Simulation summary

Compound  Space group  Case  Functional  Remark  Result
rhombohedral ZrYAs2  R-3m, no. 166  on the lattice of YZrP2  PBEsol  -  near-Fermi-level density of states (DOS, window half-width ≈ 0.2 eV) 0.387 states/eV per atom; average v_F 6.246 10⁵ m/s
hexagonal SnAu4La  P6/mmm, no. 191  -  TASK  -  near-Fermi-level density of states (DOS, window half-width ≈ 0.2 eV) 0.405 states/eV per atom
tetragonal TiHfN  P4/nmm, no. 129  -  WC  -  near-Fermi-level density of states (DOS, window half-width ≈ 0.2 eV) 0.532 states/eV per atom
hexagonal TiS  P-6m2, no. 187  +0.75% shear strain between [1-100] and [0001]  r2SCAN+D3(BJ)-ATM  -  near-Fermi-level density of states (DOS, window half-width ≈ 0.2 eV) 0.160 states/eV per atom; average v_F 2.423 10⁵ m/s; strain energy 0.388 meV/atom; shear stress σ_s 1.135 GPa
Mg2Sr  Fd-3m  -  r2SCAN  doubtful  near-Fermi-level density of states (DOS, window half-width ≈ 0.2 eV) 0.750 states/eV per atom
orthorhombic Al3Co  Cmcm, no. 63  on the lattice of AgAl3  PBEsol  -  near-Fermi-level density of states (DOS, window half-width ≈ 0.2 eV) 0.562 states/eV per atom
cubic IrMoGe  F-43m, no. 216  on the lattice of TiIrGe  LDA  -  near-Fermi-level density of states (DOS, window half-width ≈ 0.2 eV) 0.771 states/eV per atom; average v_F 3.632 10⁵ m/s
Zr3IrCoNiAl3  P-6  -  TPSS  -  near-Fermi-level density of states (DOS, window half-width ≈ 0.2 eV) 0.523 states/eV per atom